sapphire (alumina), substitutional indium on the aluminum site (InAl), net spin 1 μB at charge -1 and 0 μB at charge -2 | HSE06 hybrid DFT (remark: one charge is never the lowest (negative U); such barriers missed their lab check, and real ones can be far lower) | ΔE_b for electron capture, q = -1 (classical, from potential energy curves along the configuration coordinate) 0.07 eV | Marcus barrier height for electron trapping at the defect with charge -1 0.07 eV
amorphous In-Ga-Zn oxide (In:Ga:Zn = 2:3:1), O atom (bonded to 1 In and 2 Ga; 2.77 Å from the defect) at an O vacancy (charge 0; the missing O was bonded to 2 In and 2 Ga; nearest metals Ga at 1.6 Å, In at 2.0 Å, In at 2.2 Å, Ga at 2.2 Å and Zn at 3.5 Å) | LAK on r²SCAN geometries (remark: such values missed their lab check; a learned potential made the glass) | NQCC C_Q for ¹⁷O 3.47 MHz
TiSi in Pnma, Be migration by the vacancy mechanism, on Si's site, paired with a vacancy of Si, axes b < c < a | optB86b-vdW on r²SCAN geometries (remark: not checked against measurements) | solute–vacancy binding energy (positive = attractive) -0.07 eV
Si2Cl6 adsorbate on Si-terminated TaSi2(10-12) bearing 5.2 I atoms nm⁻², 1.53 nm² cell | RPBE//rev-vdW-DF2 (remark: the same calculation in rev-vdW-DF2 missed its lab check on clean surfaces) | adsorption energy ΔE_ads (exothermic negative) 0.35 eV | change in adsorption energy relative to the clean surface (positive = weaker binding) -0.07 eV
a shorted capacitor of polar (Pca21) Hf0.5Zr0.5O2 (001) on Ti-ended TiN(111) and under Ir(111), 8 cation planes thick, ordered alloy, rock-salt TiN and fcc Ir strained to fit the film, abrupt single-domain model, polarization counted from cubic fluorite, polarized away from the top interface | TASK on r²SCAN+rVV10 geometries (remark: not checked against measurements; the top electrode is strained by up to 6.9%; the film became distorted at an interface) | normal component of the electric field within the film (negative if directed against the polarisation) -10.3 MV/cm
HfOsP in P-62m, hexagonal | r²SCAN with spin–orbit coupling (remark: not checked against measurements; the lattice has imaginary phonons at 295 K in one or more functionals) | ρ₀λ product along a (constant mean free path approximation) 35.5 ×10⁻¹⁶ Ω m² | ρ₀λ product along c (constant mean free path approximation) 9.74 ×10⁻¹⁶ Ω m² | directionally averaged resistivity–mean free path product, constant-λ approximation 18.9 ×10⁻¹⁶ Ω m²
OH adsorbate on Rh(211) predosed with 1.7 hfac per square nanometre, 1.78 nm² cell, hfac: hexafluoroacetylacetonate | RPBE//rev-vdW-DF2 (remark: the same calculation in rev-vdW-DF2 missed its lab check on clean surfaces; the layer has a lower arrangement that the search missed; the search may have missed a lower arrangement of the layer; the clean surface's cell may differ in width) | change in adsorption energy relative to the clean surface (positive = weaker binding) 0.00 eV
the reaction 11/3 AlH3(N(CH3)3)(g) + 1/2 [NiCl2]2(g) → NiAl3(s) + 2/3 AlCl3(g) + 11/3 N(CH3)3(g) + 11/2 H2(g) | rev-vdW-DF2 (remark: this method missed its lab check, putting depositions too far uphill) | electronic energy of reaction -4.49 eV | thermodynamic driving force as ΔG of reaction at 200 °C, each gas at 1 bar -7.72 eV | thermodynamic driving force as ΔG of reaction at 300 °C, each gas at 1 bar -8.34 eV | thermodynamic driving force as ΔG of reaction at 400 °C, each gas at 1 bar -8.97 eV
3C-SiC in F-43m, Si on C's site, net spin 1 μB at charge +1 and 0 μB at charge 0 | HSE06 hybrid DFT (remark: such values missed their lab check) | Franck–Condon relaxation energy in charge state +1 after a vertical transition from charge state 0 0.30 eV | Huang-Rhys parameter for charge state +1, from the relaxed geometry of charge state 0 4.2 | effective harmonic phonon energy of the q = +1 potential energy curve in the +1/0 configuration coordinate diagram 63 meV | Franck–Condon relaxation energy in charge state 0 after a vertical transition from charge state +1 0.38 eV | Huang-Rhys parameter for charge state 0, from the relaxed geometry of charge state +1 4.8 | effective harmonic phonon energy of the q = 0 potential energy curve in the +1/0 configuration coordinate diagram 72 meV
amorphous Ga2O3, O atom (bonded to 3 Ga; 3.36 Å from the defect) at interstitial H (charge -1; as H on metal; nearest metals Ga at 1.6 Å, Ga at 1.8 Å, Ga at 3.3 Å, Ga at 3.3 Å and Ga at 3.4 Å) | HSE06 on r²SCAN geometries (remark: such values missed their lab check; a learned potential made the glass; usually not the lowest form at this charge) | NQCC C_Q for ¹⁷O -5.05 MHz
dimerized (100) surface of Si0.5Ge0.5 with (2×1) periodicity and one hydrogen atom adsorbed on each dimer atom, F atom (in C5H3F6O2; bonded to C; one of 6 alike) of reacted hexafluoroacetylacetone (enol) (turned into C5H3F6O2 (with H from the slab, on Si)), coverage 0.82 per nm² | r²SCAN ΔSCF on r²SCAN+rVV10 geometries (remark: not checked against measurements; one random arrangement of the alloy; other products may be lower) | ΔE_B(F 1s) vs. F bonded to C in gas-phase Hhfac, mean of 6 alike atoms -1.70 eV | initial-state part of the F 1s shift (relative to F bonded to C in gaseous Hhfac, a mean over 6 such atoms) -0.82 eV | final-state (screening) part of the F 1s shift (relative to F bonded to C in gaseous Hhfac, a mean over 6 such atoms) -0.88 eV
a-Ni36Al24N40, melt-quenched, begun with parallel moments, atoms at rest, two spin channels in parallel | PBEsol + Kubo-Greenwood (remark: this method missed its lab check on glasses; spin mixing could raise it; the true value may be far higher, owing to localization; functionals differ widely on it; some light atoms bonded to each other; its elements have begun to separate, so it may depend on the cell's size; not fully relaxed; a learned potential made the glass) | ρ_res 477 uOhm cm
antipolar HfO2 (orthorhombic, Pbca, No. 61) with site occupancies of 3.12% Y (cation) and 1.56% H (anion), stress-free, one quasi-random Hf31YO63H cell | r²SCAN+rVV10 | CN_eff(Y) 6.9 | d_mean(Y), bond length 2.247 Å | CN_eff(Hf) 6.9 | d_mean(Hf), bond length 2.133 Å | CN_eff(O) 3.5 | d_mean(O), bond length 2.133 Å
Cl_O in low-density a-InGaZnO4 (5.24 g/cm³), at an O site originally bonded to Zn at 1.99 Å, Zn at 2.00 Å, In at 2.05 Å, In at 2.16 Å | r2SCAN meta-GGA (remark: a learned potential made the glass; not checked against measurements; one site in one model; includes a lasting rearrangement of the glass) | Fermi level, counted upwards from the conduction band minimum, at which the ion takes two electrons and parts into a neutral O vacancy and a distant ion (charge +1) 0.54 eV
adsorbate-free Cu(100) surface, ordered monolayer of the phosphonic acid C6H2F5O3P (R-PO(OH)2 → RPO3H* + ½ H2, R = pentafluorophenyl) | optB88-vdW on rev-vdW-DF2 geometries (remark: this kind of calculation missed its lab check) | surface density that minimises the energy per adsorbed molecule (2.63, 3.16 and 3.94 compared) 3.94 molecules/nm²
gas-phase dissociative ionization e⁻ + Cr(CO)5(NCMe) → Cr(CO)5⁺ + MeCN + 2 e⁻, NCMe: acetonitrile | r²SCAN-D4//ωB97X-D3(BJ) (remark: not checked against measurements; the double hybrid and the other functionals disagree; a ground state's spin is unsure) | reaction threshold energy from thermochemistry at 0 K 9.76 eV
atomic H adsorbed on Ni/Si-terminated NiSi(111) precovered with 8.6 CO per nm², 1.16 nm² cell | r²SCAN+rVV10//rev-vdW-DF2 (remark: the same calculation in rev-vdW-DF2 missed its lab check on clean surfaces; the surface itself rearranges) | H2(g)-referenced formation energy -0.35 eV | change in adsorption energy relative to the clean surface (positive = weaker binding) 0.39 eV
N on O's site near the interface of amorphous HfO2 on amorphous In2O3, 5.5 Å into the amorphous In2O3 from interface 1 | HSE06 hybrid DFT (remark: one site in one model; a metastable level; the glass itself may hold the carrier; includes a wider rearrangement of the stack; an unsure charge correction; this method missed its lab check) | thermodynamic charge-state transition energy (+7/+6) measured from the valence band top of amorphous In2O3 1.99 eV
OH-functionalized amorphous SiO2 (4.1 groups/nm²), reaction (O)2ZrCl2* + H2O → (O)2ZrCl(OH)* + HCl (co-reactant's ligand exchange; following O-H* + ZrCl4 → O-ZrCl3* + HCl and then O-H* + O-ZrCl3* → (O)2ZrCl2* + HCl; the grafted Zr is bonded to two O and one OH of the surface), 1.45 nm² cell | HSE06-D3(BJ)//r²SCAN+rVV10 with a ωB97M-V cluster correction (remark: not checked against measurements; includes a rearrangement of the surface; one patch of a glass that a learned potential made) | reactant adsorption energy (negative if bound) -1.05 eV
gas-phase oxidative addition MoCp2 + N2H4 → Mo(NH2)2Cp2 | r²SCAN-D4//ωB97X-D3(BJ) (remark: the same calculation in ωB97M-V missed its lab check on transition metals' reaction enthalpies) | 298 K reaction enthalpy -188.4 kJ/mol
a-InZnO (In:Zn = 1:5), H atom (neighbours Zn at 1.69 Å (which has 3 O), Zn at 1.74 Å (3 O), Zn at 1.75 Å (3 O); nearest O at 2.36 and 2.52 Å) at an O vacancy with one H 3.3 Å away (charge 0; as H on metal; the missing O was bonded to 4 Zn; the metals nearest to the vacant site are In at 1.8 Å, Zn at 2.0 Å, Zn at 2.1 Å, In at 2.5 Å and Zn at 3.4 Å) | r2SCAN meta-GGA (remark: a learned potential made the glass; it may ionize in a larger cell; this form is never the stable one in HSE06) | s-like net spin within the atom's PAW radius 0.001 electrons
a CuInP2S6-type monolayer of CuInP2Se6, at +2% biaxial strain, uniform polarization reversal at fixed lattice, starting with the dipole pointing up, s is the path length over all atoms | r²SCAN+rVV10 (remark: not checked against measurements) | Δz of the mobile cation above the central plane at s = 0.24 Å 1.09 Å | Δz of the mobile cation above the central plane at s = 0.49 Å 0.86 Å | Δz of the mobile cation above the central plane at s = 0.75 Å 0.64 Å | Δz of the mobile cation above the central plane at s = 1.07 Å 0.37 Å | Δz of the mobile cation above the central plane at s = 1.34 Å 0.17 Å | Δz of the mobile cation above the central plane at s = 1.59 Å 0.00 Å
vapor-phase ligand metathesis of Si(CH2CH3)3(CH3) with Zn(C2H5)2 giving Si(CH2CH3)4 and Zn(C2H5)(CH3) | transition-state theory with Eckart tunneling on PBE0-D3(BJ)//ωB97X-D3(BJ) (remark: not checked against measurements) | log10 of the bimolecular rate constant in cm³/(molecule·s) at 100 °C (high-pressure limit) -45.9 | log10 of the bimolecular rate constant in cm³/(molecule·s) at 200 °C (high-pressure limit) -39.8 | log10 of the bimolecular rate constant in cm³/(molecule·s) at 300 °C (high-pressure limit) -35.8 | log10 of the bimolecular rate constant in cm³/(molecule·s) at 400 °C (high-pressure limit) -32.9
CaF2(111) facet, reaction CaH* + F* + SiH4(g) → CaH2* + SiH3F(g) at a top Ca atom (originally bonded to 7 F), 1.52 nm² cell | rev-vdW-DF2//r²SCAN+rVV10 (remark: not checked against measurements) | reaction energy of the ligand's uptake 1.36 eV
KTaO3 (potassium tantalate) in Pm-3m, cubic, cubic perovskite structure, in tension along [100], other stresses relaxed | r2SCAN meta-GGA (remark: past the first instability in r2SCAN) | tensile Cauchy stress σ at a strain of 15% 31.8 GPa | tensile Cauchy stress σ at a strain of 17.5% 33.0 GPa | tensile Cauchy stress σ at a strain of 20% 33.7 GPa | tensile Cauchy stress σ at a strain of 22.5% 33.8 GPa | tensile Cauchy stress σ at a strain of 25% 33.6 GPa | tensile Cauchy stress σ at a strain of 27.5% 33.1 GPa
Mn at the (21-31) twin boundary in hcp Ru, one solute atom per 0.93 nm² | DFT (PBEsol) (remark: the same calculation in r2SCAN missed its lab check) | E_seg,min (from a bulk Ru substitutional site, negative if bound) -0.32 eV
amorphous In2O3, In atom (bonded to 6 O; 2.74 Å from the defect) at interstitial H (charge +1; as a hydroxyl; nearest metals In at 2.6 Å, In at 2.7 Å, In at 2.7 Å, In at 2.9 Å and In at 2.9 Å) | LAK on r²SCAN geometries (remark: such values missed their lab check, which had only other elements; a learned potential made the glass) | quadrupole coupling constant C_Q of ¹¹⁵In -215 MHz
otherwise clean AlSb(110), reaction C2H5* + H* → C2H6(g) (recombinative desorption) at two top atoms that face each other across a trough (Al-C2H5 and Sb-H), 1.61 nm² cell | r²SCAN+rVV10 | Bader atomic charge Q(Al) of the reacting atom in the transition-state structure 1.88 e | Bader atomic charge Q(Sb) of the reacting atom in the transition-state structure -1.40 e | Bader atomic charge Q(H) of the reacting atom in the transition-state structure 0.07 e | Bader atomic charge Q(C) of the reacting atom in the transition-state structure -0.65 e
monoclinic P21/c HfO2 co-doped with Ca (3.12%) and W (3.12%) on the cation sublattice, stress-free, one quasi-random Hf30CaWO64 cell | r²SCAN+rVV10 | mean q_B(Ca) 1.57 e | mean q_B(Hf) 2.72 e | mean q_B(W) 3.14 e | mean q_B(O) -1.35 e
zinc-blende ZnS in F-43m, cubic, sulfur-on-zinc antisite (SZn), net spin 0 μB at charge +2 and 1 μB at charge +1 | HISS (remark: the spin is unsure; a lower electronic state was found; such values missed their lab check) | Franck–Condon relaxation energy in charge state +2 after a vertical transition from charge state +1 0.88 eV | Huang-Rhys parameter for charge state +2, from the relaxed geometry of charge state +1 28 | effective harmonic phonon energy of the q = +2 potential energy curve in the +2/+1 configuration coordinate diagram 31 meV | Franck–Condon relaxation energy in charge state +1 after a vertical transition from charge state +2 1.49 eV | Huang-Rhys parameter for charge state +1, from the relaxed geometry of charge state +2 66 | effective harmonic phonon energy of the q = +1 potential energy curve in the +2/+1 configuration coordinate diagram 22 meV
interstitial oxygen close to the interface of SiO2 with the (11-20) face of 4H-SiC, 1.4 Å into the 4H-SiC from interface 1, bonded to 2 Si at charge +2, bonded to 3 Si at charge -2 | HSE06 hybrid DFT (remark: one site in one model; its rebonding leaves an atom further out short of a bond; the defect moves or rebonds away from this site; this method missed its lab check) | C-13 isotropic hyperfine constant (A_iso) on the maximum-spin atom, charge state +1 95.9 MHz
heavily selenium-doped GaSb (F-43m, 1.1×10²¹ dopant atoms/cm³ on 6.25% of the antimony sites), periodic array of neutral dopants, at the undoped r2SCAN+rVV10 lattice, no spin-orbit coupling | HSE06 on r²SCAN geometries (remark: not checked against measurements) | Fermi level relative to the conduction band minimum in the rigid-band model of the undoped host with the same number of electrons 0.633 eV | DOS at the Fermi level in the rigid-band approximation (undoped host, same electron density) 6.3e+21 per eV per cm³